Formula	Space group	System	Functional	Theoretical band-gap energy [eV]
ordered SiS1.5Se0.5	P1, triclinic	-	HSE06+D3(BJ)	3.4
Pb5SiC2	R3m	-	BLYP	0.0
LuO3	Cmcm	+2% biaxial strain in the (001) plane, other dimensions held	DFT-PBEsol	0.0
Y2CuGa	Fm-3m	-	N12-SX	0.0